- amorphous In-Ga-Zn oxide (In:Ga:Zn = 1:4:1), Ga atom (bonded to 4 O at 1.84 to 1.94 Å), defect-free, quenched sample 8: LAK on r2SCAN geometries (remark: such values missed their lab check; a learned potential made the glass) ⁷¹Ga quadrupolar coupling constant C_Q -12.9 MHz
- amorphous In-Ga mixed oxide with a molar In-to-Ga ratio of 1:2, Ga atom (bonded to 4 O at 1.80 to 1.90 Å) (the 3rd highest in coupling of 5 such), melt-quench model no. 6, without defects: r2SCAN with semicore states (remark: such values missed their lab check; a learned potential made the glass) ⁷¹Ga quadrupolar coupling constant C_Q 10.4 MHz
- amorphous Ga-Zn mixed oxide with a molar Ga-to-Zn ratio of 2:1, Ga atom (bonded to 5 O; 3.61 Å from the defect) at interstitial H (charge -1; as H on metal; nearest metals Ga at 1.7 Å, Ga at 1.8 Å, Zn at 2.7 Å, Zn at 3.0 Å and Ga at 3.1 Å): HSE06 on r2SCAN geometries (remark: such values missed their lab check; a learned potential made the glass; usually not the lowest form at this charge) ⁷¹Ga quadrupolar coupling constant C_Q 26.0 MHz
- am-Ga2O3, Ga atom (bonded to 5 O; 3.23 Å from the defect) at an O vacancy (charge +2; the missing O was bonded to 3 Ga; nearest metals Ga at 2.1 Å, Ga at 2.1 Å, Ga at 2.2 Å, Ga at 3.1 Å and Ga at 3.1 Å): HSE06 on r2SCAN geometries (remark: such values missed their lab check; a learned potential made the glass) ⁷¹Ga quadrupolar coupling constant C_Q 15.3 MHz
- amorphous Ga-Zn mixed oxide with a molar Ga-to-Zn ratio of 5:1, Ga atom (bonded to 5 O at 1.83 to 2.25 Å), melt-quench model no. 4, without defects: LAK on r2SCAN geometries (remark: such values missed their lab check; a learned potential made the glass) ⁷¹Ga quadrupolar coupling constant C_Q 24.6 MHz
- amorphous In-Ga mixed oxide with a molar In-to-Ga ratio of 1:5, Ga atom (bonded to 5 O; 2.81 Å from the defect) at interstitial H (charge +1; as a hydroxyl; nearest metals Ga at 2.4 Å, Ga at 2.5 Å, Ga at 2.6 Å, In at 2.8 Å and Ga at 2.8 Å): LAK on r2SCAN geometries (remark: such values missed their lab check; a learned potential made the glass) ⁷¹Ga quadrupolar coupling constant C_Q -14.3 MHz